First-principles data

## AlC₃Y₃ (space group Pmma)
DFT (r2SCAN) results
mean density of states in a window of roughly ±0.4 eV centred on E_F: 0.289 states/eV per atom

## GaSeZr (space group P4/nmm), neutral Se-on-Ga antisite defect, 24-atom cell
DFT (r2SCAN) results
mean density of states in a window of roughly ±0.4 eV centred on E_F: 0.283 states/eV per atom

## Y3PdIn5 (space group P31m), neutral Y vacancy, 27-atom cell
hybrid DFT (HSE06) results
mean density of states in a window of roughly ±0.4 eV centred on E_F: 0.326 states/eV per atom

## Nb₈V (space group I4/mmm), neutral Nb-site vacancy (8-fold site), 27-atom cell
DFT (r2SCAN) results
mean density of states in a window of roughly ±0.4 eV centred on E_F: 1.304 states/eV per atom